{"compound": "wurtzite BeTe", "space_group": "P63mc", "method": "HSE06+D3", "calculated minimum direct band gap [eV]": 3.67, "ρ [g/cc]": 5.34, "decomposition energy (negative if stable) [meV/atom]": 7, "expt.": "BeTe (F-43m): smallest direct gap 4.2 eV; BeTe (zincblende, F-43m): density 5.09 g/cm³ (calculated density)"}
{"compound": "triclinic Rb8Ge4Sb4O3S13I4", "space_group": "No. 1", "method": "HSE06", "calculated minimum direct band gap [eV]": 1.06}
{"compound": "monoclinic Sr4BiO7", "space_group": "No. 4", "method": "HSE06", "calculated minimum direct band gap [eV]": 2.40, "calculated band gap including spin-orbit coupling [eV]": 2.39}
{"compound": "trigonal VBO4", "space_group": "No. 152", "method": "HSE06", "calculated minimum direct band gap [eV]": 4.63}
{"compound": "tetragonal zinc monoselenide", "space_group": "No. 129", "method": "HSE06", "calculated minimum direct band gap [eV]": 2.66, "expt.": "ZnSe (F-43m): band gap 2.58 eV (298 K, direct)"}
{"compound": "tetragonal Be2GeO4", "space_group": "No. 82", "method": "HSE06", "calculated minimum direct band gap [eV]": 6.11}
{"compound": "monoclinic Hg3SnF6", "space_group": "No. 12", "method": "B3LYP", "calculated minimum direct band gap [eV]": 3.62, "ρ [g/cc]": 6.42}
{"compound": "Cs2HgPdF6", "space_group": "Fm-3m", "method": "HSE06", "calculated minimum direct band gap [eV]": 2.79}
{"compound": "Zn10Ge4Si5P16Te4", "space_group": "I-4", "method": "r2SCANh", "calculated minimum direct band gap [eV]": 1.94, "calculated band gap including spin-orbit coupling [eV]": 1.71, "ρ [g/cc]": 4.27, "decomposition energy (negative if stable) [meV/atom]": 38}
{"compound": "orthorhombic V2WO8", "space_group": "No. 19", "method": "r2SCAN+U", "calculated minimum direct band gap [eV]": 2.04}
{"compound": "trigonal Pb4AsP3", "space_group": "No. 147", "method": "HSE06", "calculated minimum direct band gap [eV]": 0.99}
{"compound": "trigonal magnesium hydroxide bromide", "space_group": "No. 164", "method": "HSE06", "calculated minimum direct band gap [eV]": 2.91}